DFT results

Formula	Symmetry	System	Theory	Remark	Activation energy for Zr-vacancy-mediated diffusion at equilibrium under Zr-rich conditions, referenced to the most stable site [eV]	Activation energy for Zr-vacancy-mediated diffusion at equilibrium under N-rich conditions, referenced to the most stable site [eV]
ZrN	Fm-3m, no. 225	solute Ru atoms, rich limits from the elemental reference phases or the onset of spontaneous vacancy formation, neglecting secondary compound phases	DFT-r2SCAN	this method missed its lab check; this route is in doubt	5.56	2.53